{"formula": "In2SeS", "sg": "Pmn21", "case": "(110) surface, 11.4 Å film", "xc": "r²SCAN+D4", "electron affinity [eV]": 4.74}
{"formula": "Ag3AsSe4", "sg": "Pmn21", "case": "(100) surface, 11.9 Å film", "xc": "HLE17", "electron affinity [eV]": 5.46}
{"formula": "Sr2RuH6", "sg": "Fm-3m", "case": "(111) surface, 13.0 Å film", "xc": "HISS+SOC", "electron affinity [eV]": 0.68}
{"formula": "HfSnSSe3", "case": "neutral Se vacancy (site 2 of 3) in a sheet, 24-atom cell", "xc": "PBEsol", "electron affinity [eV]": 5.17}